crystal; case; theory; remark; ΔE_form at ε_vol = +1.5% (hydrostatic), q = +1, EF at VBM [meV]; change in defect formation energy at +2% biaxial strain in the (001) plane, most favorable orientation, charge state +1, Fermi level at the VBM [meV]
cuprite (Cu2O); pair made of chlorine incorporated on the oxygen sublattice and chlorine incorporated on the oxygen sublattice, ground-state structure at each charge state q; DFT-HSE06; "the supercell may bias an open shell's anisotropy; it may have changed its form; not checked against measurements"; -183; 22